Calculated properties

bare cubic TaN(100), distorted, surface Ta atom (bonded to 4 N, and to Cl of the adsorbate; 0.7 Å below the adsorbate-free surface's top heavy atom) beside reacted SiCl2 (split into ClSi (on N and Ta) and Cl (on Ta)), coverage 0.65 per nm² by PBEsol ΔSCF on r2SCAN+rVV10 geometries (remark: its lab check passed, but had no case like this; the thin slab distorts; the surface is metastable, as it has a lower form; includes a rearrangement of the slab; the slab is probably too thin, so it may be 0.4 eV off; other products may be lower) → Ta 4f7/2 binding energy shift relative to the substrate peak -0.66 eV
amorphous Ta2O5 with 4.7 OH per nm², Ta atom (in C6H18N3Ta; bonded to 3 N, and to 2 O of the surface) of the adsorbed product of the step O-H* + O-Ta(NMe2)4* → (O)2Ta(NMe2)3* + HNMe2 (earlier: Ta(NMe2)5 binds at O-H and loses NMe2 as HNMe2), coverage 0.79 per nm² by PBEsol ΔSCF on r2SCAN+rVV10 geometries (remark: not checked against measurements; one small patch, and a learned potential made the glass; the surface is metastable, as it has a lower form; the product may have lower forms; less sure for a transition metal in a compound) → ΔE$_B$(Ta 4f7/2) relative to Ta bonded to 5 N in gas-phase PDMAT 0.84 eV
clean Ir(111), Ta atom (bonded to 4 N, and to Ir of the surface) of intact adsorbed Ta(NtBu)(NEt2)3, coverage 0.63 × 10¹⁴ cm⁻² by RPBE ΔSCF on r2SCAN+rVV10 geometries (remark: not checked against measurements; less sure for a transition metal in a compound) → core-level Ta 4f7/2 binding-energy shift (relative to Ta bonded to 4 N in gaseous Ta(NtBu)(NEt2)3, after adding the adsorbate-free surface's work function) 0.56 eV
clean Co(0001), Ta atom (in Cl4Ta; bonded to 4 Cl, and to 2 Co of the surface) of the adsorbed product of the step TaCl5 → TaCl4* + Cl*, coverage 1.19 × 10¹⁴ cm⁻² by r2SCAN ΔSCF on r2SCAN+rVV10 geometries (remark: not checked against measurements; the product may have lower forms; about the mean of a spin-split line; less sure for a transition metal in a compound) → Ta 4f7/2 BE shift from Ta with 5 bonded Cl neighbors in TaCl$_5$ vapor (WF of the adsorbate-free surface added) -4.84 eV, initial-state Ta 4f7/2 binding energy shift (vs. Ta bound to 5 Cl in gaseous TaCl$_5$, work function of the adsorbate-free surface added) -1.48 eV, final-state (FS) term of the Ta 4f7/2 CLS (ref. Ta bound to 5 Cl in TaCl$_5$ gas, adsorbate-free surface WF added) -3.36 eV